According to r2SCAN, CmCo2 [Fd-3m] (on the lattice of CmPt2) (remark: without LO-TO splitting) has a top zone-centre optical mode of 162 cm⁻¹.